Calculated properties

With scalar-relativistic r²SCAN, we obtain for the Ne–Nb pair (neutral atoms, isolated) (lowest-lying electronic state obtained) an energy of the second-lowest electron configuration found relative to the lowest at r = 1.3 Å of 0.35 eV, an energy of the second-lowest electron configuration found relative to the lowest at r = 1.4 Å of 0.07 eV, an energy of the second-lowest electron configuration found relative to the lowest at r = 1.5 Å of 0.45 eV, an energy of the second-lowest electron configuration found relative to the lowest at r = 1.6 Å of 0.74 eV, an energy of the second-lowest electron configuration found relative to the lowest at r = 1.8 Å of 0.87 eV and an energy of the second-lowest electron configuration found relative to the lowest at r = 2 Å of 0.88 eV.